Computed values

We ran r²SCAN on Y₃IrPd₂Al₃ in #189 and found that its field gradient Vzz (Ir) is -21.4 ×10²¹ V/m², its field gradient's asymmetry (Ir) is 0.00, its quadrupole coupling size (Ir) is 422 MHz and its highest NQR line (Ir) is 211 MHz.
We ran r²SCAN + SOC on W₂Ni₃Si Laves phase and found that its magnetic anisotropy constant is -1.18 MJ/m³ and its magnetic anisotropy energy is -0.18 meV per magnetic atom.
We ran r²SCAN on LaPtSn₃ in #11 and found that its field gradient Vzz (Pt) is 12.6 ×10²¹ V/m² and its field gradient's asymmetry (Pt) is 0.88.
We ran r²SCAN on GeSi in P-6m2 (remark: signs depend on the cell's orientation) and found that its electrons' part of the Pockels coefficient (r22) is 0.04 pm/V.
We ran r²SCAN on the 193Ir Mössbauer effect in Zr₂IrP in #11 and found that its quadrupole splitting (Ir) is 1.68 mm/s, its field gradient Vzz (Ir) is 10.6 ×10²¹ V/m² and its field gradient's asymmetry (Ir) is 0.44.
We ran r²SCAN on Mg₅Zr in #2 and found that its electrons outside the atoms per formula unit is 0.15.
We ran r²SCAN on a random alloy of Ga0.75Fe0.25N in F-43m and found that its net spin moment is 0.00 μB/atom.
When Rb2HgUCl6 in P21/m is calculated with r²SCAN+rVV10, the field gradient Vzz (Hg) is -3.60 ×10²¹ V/m², the field gradient's asymmetry (Hg) is 0.06, the quadrupole coupling size (Hg) is 33.7 MHz and the highest NQR line (Hg) is 16.9 MHz.
When the Vac_O defect in amorphous NbO (atomic ratio Nb:O = 28.6:71.4) (mean across sites) is calculated with HSE (remark: this method missed its lab check; a learned potential made the glass; only 1 of 6 sites gave a value), the vertical level above valence band (charge -1 to 0) is 2.91 eV and the vertical level below conduction band (charge -1 to 0) is 1.39 eV.
We ran r²SCAN + SOC on beta-LaNi₅H₇ and found that its magnetic anisotropy constant is -0.47 MJ/m³ and its magnetic anisotropy energy is -0.077 meV per magnetic atom.
We ran r²SCAN on NbN/GaAs(110) and found that its interface energy is 1.45 J/m².
We ran r²SCAN + SOC on CrRu₃Ga₂ in #123 and found that its orbital moments (spins along c, Cr) is 0.012 μB and its orbital moments (spins along a, Cr) is 0.006 μB.
We ran r²SCAN on the 197Au Mössbauer effect in Y₂Ir₃AuSi₄ in #115 and found that its quadrupole splitting (Au) is 0.93 mm/s, its field gradient Vzz (Au) is 8.73 ×10²¹ V/m² and its field gradient's asymmetry (Au) is 0.00.
When the W_Nb defect in lithium triniobate in #63 (8f site at (0, 0.13, 0.56), most favorable growth conditions for the defect) is calculated with r²SCAN with HSE06 band edges (remark: further charges may be stable), the formation energy with Fermi level at valence band top (charge +1) is -3.31 eV and the formation energy with Fermi level at valence band top (charge 0) is 0.24 eV.
When NpVF₆ in #225 is calculated with r²SCAN+U shifted to the HSE06 gap, the efficiency of an ideal solar cell 0.5 μm thick by direct absorption is 11.2 %.
We ran r²SCAN on amorphous Fe–B–P (71 at.% Fe, 21 at.% B and 8 at.% P) (remark: a learned potential made the glass) and found that its Young's modulus is 161.850 GPa.